Simulation summary

crystal	space group	theory	density [g/cm³]	mean distance to the nearest neighbour [Å]	lattice constant a [Å]	lattice constant c [Å]
BaGePPd2	No. 99	PBEsol	7.656	2.692	4.345	5.212